DFT results

| Crystal | Functional | Shortest bond from adsorbate Si to surface Rh [Å] | Shortest bond from adsorbate Si to surface Si [Å] | Shortest bond from adsorbate H to surface Si [Å] | Shortest bond from adsorbate H to surface Rh [Å] | Longest Si-H bond length within the adsorbate [Å] | Longest Si-Si bond length within the adsorbate [Å] |
|---|---|---|---|---|---|---|---|
| SiH3SiH2SiH2 adsorbed on Si-terminated MnP-type RhSi(011) (axes b < a < c) | rev-vdW-DF2 | 2.33 | 2.51 | 1.70 | 1.67 | 1.80 | 2.65 |